[detailed balance with unit sticking on r2SCAN+rVV10//rev-vdW-DF2] AlCp adsorbed on Al/Ir-terminated IrAl(110) (remark: the same calculation in rev-vdW-DF2 missed its lab check on binding energies): log10 of the rate constant for desorption in s⁻¹ at 200 °C = -24.4, log10 of the rate constant for desorption in s⁻¹ at 300 °C = -17.3, log10 of the rate constant for desorption in s⁻¹ at 400 °C = -12.4
[detailed balance with unit sticking on RPBE//rev-vdW-DF2] SiH3F adsorbed on Mo(111) (remark: the same calculation in rev-vdW-DF2 missed its lab check on binding energies; some starts fell apart, so it may be short-lived): log10 of the rate constant for desorption in s⁻¹ at 200 °C = 6.2, log10 of the rate constant for desorption in s⁻¹ at 300 °C = 7.9, log10 of the rate constant for desorption in s⁻¹ at 400 °C = 9.1
[detailed balance with unit sticking on rev-vdW-DF2] N2(ads) on Si-terminated TiSi2(111), C54 phase (remark: this method missed its lab check on binding energies): log10 of the rate constant for desorption in s⁻¹ at 200 °C = 12.2, log10 of the rate constant for desorption in s⁻¹ at 300 °C = 12.7, log10 of the rate constant for desorption in s⁻¹ at 400 °C = 13.1
[detailed balance with unit sticking on r2SCAN+rVV10//rev-vdW-DF2] Ru(CH2CHCHCH2)(CO)3 adsorbate on Ru(0001) (remark: the same calculation in rev-vdW-DF2 missed its lab check on binding energies): log10 of the rate constant for desorption in s⁻¹ at 200 °C = -33.1, log10 of the rate constant for desorption in s⁻¹ at 300 °C = -23.9, log10 of the rate constant for desorption in s⁻¹ at 400 °C = -17.5